First-principles data

Y8SbTe4Se3 (R-3m), neutral Se vacancy, 32-atom cell, from the pure elements by GGA-PBEsol => formation energy 4.43 eV
(001) cubic SrPtIn surface (P213, #198), 7.0 Å film by HISS => work function 3.80 eV